DFT results

crystal  system  theory  remark  lower limit of the base-10 logarithm of the rate of uptake on TiN(100) relative to that on SiO2 at 150 °C  log10 of the TiN(100)/SiO2 uptake rate ratio, upper limit, at 150 °C
bare TiN(100) versus amorphous SiO2 with 4.1 OH per nm²  initial uptake of (2,4-dimethylpentadienyl)(ethylcyclopentadienyl)ruthenium after the inhibitor aniline (100 Pa; a full layer wherever it stays), precursor at 10 Pa  transition-state theory on optB88-vdW//r2SCAN+rVV10 (no better than guessing on published processes)  r2SCAN+rVV10 missed its lab check on sticking probabilities; first steps on ideal surfaces, not a film's selectivity; one patch of a glass that a learned potential made; the limits are for a further step that takes 1 s or no time; the slab has a lower form; this approach missed its lab check on selectivity; uptake on SiO2 is rough; uptake on TiN(100) is rough  -63.5  -59.2